Calculated properties

the gas-phase ligand exchange MgCp2 + Al(CH3)3 → Mg(CH3)Cp + Al(CH3)2Cp was studied in CCSD(T)//ωB97X-D3(BJ) (remark: not checked against measurements), where its enthalpy change from reactants to products at 298 K equals 95.3 kJ/mol.
Within PW6B95-D3(BJ)//ωB97X-D3(BJ), SnH2(CH3)2 + BH3 → SnH3(CH3) + BH2CH3 (gas-phase ligand exchange) (remark: not checked against measurements) is found to have an enthalpy change from reactants to products at 298 K of -35.0 kJ/mol.
Within CCSD(T)//ωB97X-D3(BJ), PtF6 + BCl3 → PtClF5 + BCl2F (gas-phase ligand exchange) (remark: not checked against measurements; strong spin-orbit coupling is left out) is found to have an enthalpy change from reactants to products at 298 K of -141.6 kJ/mol.
Within PBE0-D3(BJ)//ωB97X-D3(BJ), the gas-phase oxidative addition CuCp + CH4 → CuH(CH3)Cp (remark: the same calculation in ωB97M-V missed its lab check on transition metals' reaction enthalpies; a species has a lower, rearranged form; a species is a high-lying triplet, not what would really form) is found to have an enthalpy change from reactants to products at 298 K of 225.6 kJ/mol.
the gas-phase ligand exchange Mo((CH3)3CN)2(N(CH3)2)2 + SiH2Cl2 → Mo((CH3)3CN)2(N(CH3)2)Cl + SiH2ClN(CH3)2 was studied in PBE0-D3(BJ)//ωB97X-D3(BJ) (remark: not checked against measurements), where its enthalpy change from reactants to products at 298 K equals -55.9 kJ/mol.
Within r2SCAN-D4//ωB97X-D3(BJ), TaH2Br3 + BH3 → TaH3Br2 + BH2Br (gas-phase ligand exchange) (remark: not checked against measurements) is found to have an enthalpy change from reactants to products at 298 K of 71.0 kJ/mol.
Within PBE0-D3(BJ)//ωB97X-D3(BJ), the abstraction GaF3(g) + GeH3(g) → GaF2(g) + GeH3F(g) is found to have an enthalpy change from reactants to products at 298 K of -22.4 kJ/mol.
Within CCSD(T)//ωB97X-D3(BJ), the gas-phase reaction between SiH2I2 and GeH2 yielding the insertion product GeH3SiHI2 is found to have an enthalpy change from reactants to products at 298 K of -186.5 kJ/mol.